{"formula": "CaCoIn", "sg": "Pnma", "case": "at p = 1.5 GPa", "xc": "r²SCAN", "density of states within about 0.4 eV of the Fermi level [states/eV per atom]": 0.949}